{"compound": "monoclinic YTa3O9", "space_group": "P21/m, No. 11", "method": "r2SCAN", "E_f [eV per atom]": -3.3}
{"compound": "cubic Zn16S15I", "space_group": "I-43m, No. 217", "system": "spin-restricted", "method": "r2SCAN", "E_f [eV per atom]": -0.9}
{"compound": "cubic Ga32As31N", "space_group": "P-43m, No. 215", "system": "spin-restricted", "method": "r2SCAN", "E_f [eV per atom]": -0.4}
{"compound": "tetragonal LiSn3", "space_group": "I4/mmm, No. 139", "method": "r2SCAN+rVV10", "E_f [eV per atom]": -0.1}
{"compound": "sphalerite (ZnS)", "experiment": "formation enthalpy -205 kJ/mol (zincblende, 298 K)", "method": "r2SCAN", "E_f [eV per atom]": -1.0}
{"compound": "Zn16AsS15", "space_group": "I-43m", "method": "HSE06", "E_f [eV per atom]": -0.9}
{"compound": "cristobalite-like BPO4", "method": "r2SCAN", "E_f [eV per atom]": -2.5}
{"compound": "rhombohedral Sr2AuO2Br", "space_group": "R-3m, No. 166", "method": "r2SCAN+rVV10", "E_f [eV per atom]": -2.2}
{"compound": "LaMg2Ge2", "space_group": "P4/mmm", "method": "r2SCAN", "E_f [eV per atom]": -0.6}
{"compound": "AgMg26O27", "space_group": "I4/mmm", "method": "r2SCAN", "E_f [eV per atom]": -2.9}